DFT results

crystal	symmetry	functional	remark	ΔE$_{f}$ [eV/atom]
hexagonal La$_{2}$CuSi$_{3}$	No. 187	DFT-LDA	doubtful: it includes the strain energy of another functional's geometry	-0.68
monoclinic ordered AgBSe$_{0.5}$Te$_{1.5}$	No. 5	GGA-PBEsol	-	0.14
monoclinic ordered Ga$_{0.25}$Al$_{0.25}$In$_{0.5}$Sb	No. 8	r²SCAN	-	-0.24
hexagonal Zr$_{4}$AlSiN$_{2}$	No. 187	rev-vdW-DF2	doubtful: it includes the strain energy of another functional's geometry	-1.25